Crystal	Space group	Case	Functional	Remark	Result
Na2MgGeO4	Pc	electrons	HSE06+SOC	-	max. power factor/τ (T = 300 K) 2.7 ×10¹⁰ W/(m K² s); max. power factor/τ (T = 600 K) 7.5 ×10¹⁰ W/(m K² s); max. power factor/τ (T = 900 K) 14 ×10¹⁰ W/(m K² s)
ScBi₃S₆	R3̄	-	r2SCAN+rVV10	-	Bi-projected ⟨ω_ph⟩ 74 cm⁻¹; Sc-projected ⟨ω_ph⟩ 204 cm⁻¹; S-projected ⟨ω_ph⟩ 204 cm⁻¹
ordered Sr₀.₅Ca₀.₅S	P4/nmm	-	r2SCAN+rVV10	-	F_vib(50 K) 33 meV per atom; F_vib(100 K) 31 meV per atom; F_vib(200 K) 14 meV per atom; F_vib(298 K) -13 meV per atom; F_vib(600 K) -139 meV per atom; F_vib(1000 K) -364 meV per atom
AgBa₄Sb₃O₁₂	Im3̄m	holes in the valence band	r2SCAN+SOC	The undoped crystal's own electrons and holes change the coefficient by 10 μV/K or more up to 10¹⁹ per cm³ at 600 K and up to 10²⁰ at 900 K, and the second set's often at heavier doping and lower temperature too. Those values, of which some even have their sign reversed, hang on the gap, and on giving electrons and holes the same relaxation time. r2SCAN usually makes a gap too narrow. HSE06 gives these bands a gap of 1.23 eV	maximum power factor per unit relaxation time (PF/τ) for Seebeck magnitudes ≥ 100 μV/K at room temperature 12 ×10¹⁰ W/(m K² s)
Fe₅CuO₈	F4̄3m	at 300 K	r2SCAN+U	-	third-order force as a percentage of the second-order force for classical thermal displacements 18; 100 × τ_4ph⁻¹/τ_total⁻¹ for heat-carrying modes 9; coherences' conductivity κ_C as a percentage of total lattice thermal conductivity 5
KBiP2S6	P21	at 300 K	r2SCAN meta-GGA	-	intragranular κ_lat along the a axis (grain size 100 nm) 0.50 W/m·K; grain-interior phonon thermal conductivity parallel to b at 100 nm grain size 0.46 W/m·K; single-grain lattice thermal conductivity κ_l (c axis, 100 nm grain) 0.34 W/m·K
Li2FeF5	C2/c	at 300 K	r2SCAN+U	-	Λ_median of heat-carrying phonons 7.1 nm; median heat-carrier speed 2.6 km/s; median lifetime of the phonons responsible for heat conduction 2.0 ps
VAlCa₂O₅	Cm	-	r2SCAN+U and HSE06	signs depend on the cell's orientation	piezoelectric strain coefficient d11 -0.4 pC/N; piezoelectric strain coefficient d12 -2.5 pC/N; piezoelectric strain coefficient d13 1.5 pC/N; piezoelectric strain coefficient d15 -2.9 pC/N; piezoelectric strain coefficient d24 3.7 pC/N; piezoelectric strain coefficient d26 -3.6 pC/N
CuEuTeF	P4/nmm	-	r2SCAN meta-GGA	has imaginary modes; without LO-TO splitting	top zone-centre optical mode 265 cm⁻¹
Ga₂BaSe₂S₂	Cccm	at 600 K	r2SCAN+rVV10	-	50% quantile of the κ_L-weighted phonon frequency distribution for a 100 nm grain size 53 cm⁻¹; 90% quantile of the κ_L-weighted phonon frequency distribution for a 100 nm grain size 161 cm⁻¹
VRh	Cmmm	-	r2SCAN meta-GGA	-	average self-force constant of V 152 N/m; average self-force constant of Rh 188 N/m
α-quartz germanium(IV) oxide	P3₁21	n-type conduction	r2SCAN+SOC	-	max. power factor/τ (T = 300 K) 2.7 ×10¹⁰ W/(m K² s); max. power factor/τ (T = 600 K) 7.4 ×10¹⁰ W/(m K² s); max. power factor/τ (T = 900 K) 13 ×10¹⁰ W/(m K² s)
CdAg₂SiSe₂S₂	C2	-	HSE06+SOC	-	undoped Seebeck coefficient along the best-conducting direction at 900 K -608 uV/K; intrinsic S at T = 900 K along the principal axis with the second-largest σ -632 uV/K; thermoelectric power of the undoped crystal along its least conducting principal axis at 900 K -886 uV/K
ordered Bi₂Se₁.₅S₁.₅	Pmc2₁	holes in the valence band	HSE06+SOC	-	S at carrier concentration 1e+18 cm⁻³ and T = 300 K 509 uV/K; S at carrier concentration 1e+19 cm⁻³ and T = 300 K 314 uV/K; S at carrier concentration 1e+20 cm⁻³ and T = 300 K 140 uV/K; S at carrier concentration 1e+21 cm⁻³ and T = 300 K 41 uV/K
marcasite-type osmium ditelluride	-	n-type conduction	r2SCAN+SOC	The undoped crystal's own electrons and holes change the coefficient by 10 μV/K or more up to 10¹⁹ per cm³ at 900 K, and the second set's often at heavier doping and lower temperature too. Those values hang on the gap, and on giving electrons and holes the same relaxation time. r2SCAN usually makes a gap too narrow. HSE06 gives these bands a gap of 1.07 eV	S at carrier concentration 1e+18 cm⁻³ and T = 600 K -547 uV/K; S at carrier concentration 1e+19 cm⁻³ and T = 600 K -355 uV/K; S at carrier concentration 1e+20 cm⁻³ and T = 600 K -178 uV/K; S at carrier concentration 1e+21 cm⁻³ and T = 600 K -106 uV/K
AsPO₄	Pnma	n-type conduction	HSE06+SOC	-	S at carrier concentration 1e+18 cm⁻³ and T = 300 K -649 uV/K; S at carrier concentration 1e+19 cm⁻³ and T = 300 K -451 uV/K; S at carrier concentration 1e+20 cm⁻³ and T = 300 K -254 uV/K; S at carrier concentration 1e+21 cm⁻³ and T = 300 K -78 uV/K
BiPdHo	F4̄3m	n-type conduction	r2SCAN+SOC	The undoped crystal's own electrons and holes change the coefficient by 10 μV/K or more up to 10¹⁹ per cm³ at 300 K, up to 10²⁰ at 600 K and up to 10²⁰ at 900 K, and the second set's often at heavier doping and lower temperature too. Those values hang on the gap, and on giving electrons and holes the same relaxation time. In the DFT code and without spin-orbit coupling, HSE06 gives these bands a gap of 0.15 eV	S at carrier concentration 1e+18 cm⁻³ and T = 600 K -45 uV/K; S at carrier concentration 1e+19 cm⁻³ and T = 600 K -80 uV/K; S at carrier concentration 1e+20 cm⁻³ and T = 600 K -215 uV/K; S at carrier concentration 1e+21 cm⁻³ and T = 600 K -100 uV/K
In₅Y₃O₁₂	Ia3̄d	-	r2SCAN meta-GGA	-	highest phonon frequency ω_max 686 cm⁻¹; phonon band centre 313 cm⁻¹; Debye temperature Θ_D based on the mean phonon frequency ⟨ω⟩ 600 K; max. phononic bandgap width 29 cm⁻¹; ZPE 58.1 meV per atom; specific heat c_v at 298 K 0.389 J g⁻¹ K⁻¹
AlGaAg₂Se₄	I4̄	at 300 K	r2SCAN+rVV10	-	a-axis lattice thermal conductivity 0.69 W/m·K; κ_L along b 0.69 W/m·K; phonon thermal conductivity parallel to c 0.56 W/m·K
antiperovskite Ca3SnO	Pm-3m	-	r2SCAN meta-GGA	-	scattering efficiency of the strongest Raman line 0 ×10⁻⁹ per cm per sr; total Raman efficiency S_tot 0 ×10⁻⁹ per cm per sr
ordered Cd₀.₇₅Zn₀.₂₅O	P4̄3m	-	r2SCAN meta-GGA	-	frequency-pressure slope of the highest phonon mode 6.5 cm-1/GPa; γ_i of the highest-frequency mode 1.50; lowest Grüneisen parameter among modes from 50 cm-1 upward -2.7; B 117 GPa
ZnSiAsP	I2₁2₁2₁	-	r2SCAN meta-GGA	-	average self-force constant of Zn 113 N/m; average self-force constant of Si 229 N/m; average self-force constant of As 197 N/m; average self-force constant of P 198 N/m
CoErSi₂	Cmcm	-	r2SCAN meta-GGA	-	(1/ρ)(dρ/dT) at room temperature 0.38 % per K; specific electrical resistance at 77 K 3.1 μΩ·cm; ρ_wire (8 nm, 300 K, best of three axes) 22 μΩ·cm; current-weighted carrier mean free path ℓ (300 K) 5.8 nm; Drude scattering time τ at room temperature 9.5 fs; Wiedemann–Franz electronic thermal conductivity at room temperature 33 W/m·K
Ba2CuO2Br	R-3m	holes	r2SCAN+SOC	The holes are so heavy that they may hop rather than move in bands, which the calculation assumes	S at carrier concentration 1e+18 cm⁻³ and T = 600 K 863 uV/K; S at carrier concentration 1e+19 cm⁻³ and T = 600 K 665 uV/K; S at carrier concentration 1e+20 cm⁻³ and T = 600 K 466 uV/K; S at carrier concentration 1e+21 cm⁻³ and T = 600 K 266 uV/K